Computed values

rhombohedral BaPt2Au in R-3m; r²SCAN; ρ_calc: 11.83 g cm⁻³; ΔE vs. competing phases: 72 meV/atom; E_coh per atom: 4.82 eV atom⁻¹; DOS at E_F: 0.52 per eV per atom
B4C in Cm; r²SCAN; ρ_calc: 2.54 g cm⁻³; ΔE vs. competing phases: -42 meV/atom; E_coh per atom: 6.60 eV atom⁻¹; vs observed: B4C (R-3m): density = 2.5 g/cm³ (fibre); B4C (rhombohedral, R-3m): cohesive energy = 6.36 eV per atom (atomization energy from thermochemical data at 298 K)
monoclinic FeNiSb6 in C2/m; r²SCAN; ρ_calc: 7.45 g cm⁻³; ΔE vs. competing phases: -5 meV/atom; E_coh per atom: 3.15 eV atom⁻¹; DOS at E_F: 0.00 per eV per atom; vs observed: Fe0.5Ni0.5Sb3 (alloy, skutterudite, Im-3): density = 7.47 g/cm³ (298 K, X-ray density)
cubic ScRu2Sb in Fm-3m; PBEsol; ρ_calc: 9.76 g cm⁻³; ΔE vs. competing phases: -84 meV/atom; DOS at E_F: 0.06 per eV per atom
orthorhombic CuPdTe2I in Pnma; r²SCAN; ρ_calc: 7.02 g cm⁻³; ΔE vs. competing phases: 52 meV/atom; E_coh per atom: 2.99 eV atom⁻¹; DOS at E_F: 0.08 per eV per atom
cubic ScMgCuAu in F-43m; PBEsol; ρ_calc: 8.10 g cm⁻³; DOS at E_F: 0.55 per eV per atom
monoclinic Sb4O4BrF3 in Pc; r2SCAN+rVV10; ρ_calc: 5.37 g cm⁻³; ΔE vs. competing phases: 22 meV/atom; E_coh per atom: 3.95 eV atom⁻¹
GdAgTi2O6 in Cmc21; r²SCAN; ρ_calc: 6.54 g cm⁻³; ΔE vs. competing phases: 47 meV/atom; E_coh per atom: 6.29 eV atom⁻¹
rhombohedral NiRh2ZrO6 in R3; r²SCAN; ρ_calc: 6.84 g cm⁻³; ΔE vs. competing phases: 85 meV/atom; E_coh per atom: 5.54 eV atom⁻¹
rhombohedral VMo2C2 in R-3m; r²SCAN; ρ_calc: 8.04 g cm⁻³; ΔE vs. competing phases: 78 meV/atom; E_coh per atom: 6.48 eV atom⁻¹; DOS at E_F: 0.51 per eV per atom
InGa3O6 in R-3; r²SCAN; ρ_calc: 6.69 g cm⁻³; E_coh per atom: 4.74 eV atom⁻¹
rhombohedral ordered Ge0.5Si0.5As in R3m; r2SCAN+rVV10; ρ_calc: 4.44 g cm⁻³; ΔE vs. competing phases: 32 meV/atom; E_coh per atom: 3.80 eV atom⁻¹
β-As2Te3 in R-3m; r2SCAN+D4; ρ_calc: 6.20 g cm⁻³; ΔE vs. competing phases: 19 meV/atom; vs observed: As2Te3 (monoclinic, C2/m): density = 6.25 g/cm³
cubic Nd4SbTe3 in Pm-3m; r2SCAN+rVV10; ρ_calc: 7.03 g cm⁻³; ΔE vs. competing phases: 3 meV/atom; DOS at E_F: 0.51 per eV per atom
TmRu2 in P63/mmc, no spin; r²SCAN; ρ_calc: 11.98 g cm⁻³; DOS at E_F: 1.047 per eV per atom
Sc4NbN5 in I4/m; r²SCAN; ρ_calc: 5.13 g cm⁻³; ΔE vs. competing phases: 36 meV/atom; E_coh per atom: 6.67 eV atom⁻¹; DOS at E_F: 0.25 per eV per atom
orthorhombic Hf3Ni3AlGeAs in C2221; r²SCAN; ρ_calc: 9.85 g cm⁻³; E_coh per atom: 5.59 eV atom⁻¹
monoclinic Sr2Ca4SnGeS8 in Cm; r2SCAN+rVV10; ρ_calc: 3.35 g cm⁻³; ΔE vs. competing phases: 37 meV/atom; E_coh per atom: 4.75 eV atom⁻¹
tetragonal Mg3NiO4 in I4/mmm; r2SCAN+U+rVV10; ρ_calc: 4.42 g cm⁻³; ΔE vs. competing phases: -3 meV/atom
trigonal SrCaIn4As4 in P-3m1; r²SCAN; ρ_calc: 5.32 g cm⁻³; ΔE vs. competing phases: 0 meV/atom; E_coh per atom: 3.29 eV atom⁻¹
tetragonal LiHg2InTe4 in I-4; r²SCAN; ρ_calc: 6.27 g cm⁻³; ΔE vs. competing phases: 5 meV/atom; E_coh per atom: 2.23 eV atom⁻¹
orthorhombic LiTaO3 (lithium metatantalate) in Pnna; r²SCAN; ρ_calc: 7.08 g cm⁻³; ΔE vs. competing phases: 36 meV/atom; E_coh per atom: 6.52 eV atom⁻¹; vs observed: LiTaO3 (trigonal, R3c): density = 7.454 g/cm³ (298 K, X-ray density)
monoclinic LiMoO2 in C2/m; r2SCAN+U; ρ_calc: 5.53 g cm⁻³; ΔE vs. competing phases: -33 meV/atom
trigonal CuSi2P3 in P31; r2SCAN+rVV10; ρ_calc: 3.32 g cm⁻³; ΔE vs. competing phases: 6 meV/atom; E_coh per atom: 4.33 eV atom⁻¹